First-principles data

1. chalcopyrite GeN2Zn, temperature: 300: Boltzmann equation in PET-MAD, on a structure that the potential relaxed and DFT didn't mean lattice thermal conductivity at 300 K by the Boltzmann equation in a learned potential 64.50 W/(m K), lattice thermal conductivity in its best direction at 300 K by the Boltzmann equation in a learned potential 67.79 W/(m K), lattice thermal conductivity in its worst direction at 300 K by the Boltzmann equation in a learned potential 62.86 W/(m K), ratio of the best direction's lattice thermal conductivity to the worst's at 300 K by the Boltzmann equation in a learned potential 1.08, mean lattice thermal conductivity with one isotope of each element at 300 K by the Boltzmann equation in a learned potential 71.14 W/(m K), mean width of the phonons, as a share of their frequency, at 300 K by the Boltzmann equation in a learned potential 0.60 %
2. CdGa2Sb4Si (I-42m), temperature: 300: Boltzmann equation in PET-MAD, on a structure that the potential relaxed and DFT didn't mean lattice thermal conductivity at 300 K by the Boltzmann equation in a learned potential 13.32 W/(m K), lattice thermal conductivity in its best direction at 300 K by the Boltzmann equation in a learned potential 13.48 W/(m K), lattice thermal conductivity in its worst direction at 300 K by the Boltzmann equation in a learned potential 12.98 W/(m K), ratio of the best direction's lattice thermal conductivity to the worst's at 300 K by the Boltzmann equation in a learned potential 1.04, mean lattice thermal conductivity with one isotope of each element at 300 K by the Boltzmann equation in a learned potential 13.54 W/(m K), mean width of the phonons, as a share of their frequency, at 300 K by the Boltzmann equation in a learned potential 0.71 %